Calculated properties

La4BiSe2S (Imma); r2SCAN+rVV10; worst-axis resistivity scaling figure of merit ρ_0 × λ 30.1 ×10⁻¹⁶ Ω m²
Ga4Au3Sr (No. 123); r2SCAN; imaginary dielectric function ε_2 (interband only) at 3 eV 8.7; imaginary dielectric function ε_2 (interband only) at 5 eV 4.7
Zr4CBi2N (No. 164); r2SCAN; hyperbolic window width 0.00 eV; mean imaginary part of the interband dielectric function from 800 to 2500 nm 31
Cr8Fe3CuS16 (No. 115); r2SCAN; total magnetic moment per atom 0.4 μ_B/atom
Y5As2O10Cl (C2/m); r2SCAN shifted to the HSE06 gap; n(0) 1.99; high-frequency dielectric constant 3.96; index of refraction n for 589 nm light 2.03; double refraction at long wavelengths 0.077; birefringence Δn at 589 nm 0.084; Abbe number 33
Pt2SrGe2 (No. 129); r2SCAN; lightness in the CIE L*a*b* color space 82; a* 1; CIELAB yellow-blue coordinate b* 13; C* value in CIELAB color space 13
Sr2Se3O8 (No. 2); r2SCAN; E(VB) − E(VB−1) 0.01 eV
La2PS (No. 123); r2SCAN+rVV10; lightness in the CIE L*a*b* color space 54; a* -3; CIELAB yellow-blue coordinate b* -6; C* value in CIELAB color space 7